DFT results

Zn₂Cd₃Te₅ [Cm] was studied in GAM, where its electron effective mass equals 0.05 m_e. Bi₂SeO₆ [Ccce] was studied in r²SCAN, where its electron effective mass equals 0.49 m_e. Mg₂TeS [Cm] was studied in LAK, where its electron effective mass equals 0.31 m_e. BeLiNaGeSe₄ [I4̄] was studied in HSE, where its electron effective mass equals 0.67 m_e. Within r²SCAN+D3(BJ), a two-dimensional crystal of beta-indium monoselenide (1L) is found to have an electron effective mass of 0.20 m_e. Within GGA-PBEsol, RbCsGeCl₃Br [Amm2] (remark: doubtful) is found to have an electron effective mass of 0.23 m_e. AlGaSrSe₄ [P4/nbm] was studied in r²SCAN, where its electron effective mass equals 0.33 m_e. Sr₈TeSe₃H₈ [C2/m] was studied in HSE, where its electron effective mass equals 0.41 m_e. A two-dimensional crystal of SiC (silicon carbide) [R3m] (1L) was studied in HISS, where its electron effective mass equals 0.36 m_e. SnHfSr₂O₆ [I4/m] was studied in r²SCAN, where its electron effective mass equals 0.39 m_e. LiTaRuSi [F-43m] was studied in GGA-PBEsol, where its electron effective mass equals 0.34 m_e. Within r²SCAN+D3(BJ), AgAuCl₄ (silver tetrachloroaurate) [C2/c] is found to have an electron effective mass of 1.11 m_e. Within TASK, Ba₃SiS₃O₂ [Cmm2] (remark: doubtful) is found to have an electron effective mass of 0.90 m_e. A two-dimensional crystal of PbO (lead(II) oxide) [Pnma] (4 ML) was studied in r²SCAN+rVV10 (remark: doubtful), where its electron effective mass equals 0.27 m_e. Within LDA, ZnAl2O4 [Cmcm] is found to have an electron effective mass of 0.33 m_e. RhNbO4 [P2/c] was studied in r²SCAN+D3(BJ), where its electron effective mass equals 0.76 m_e.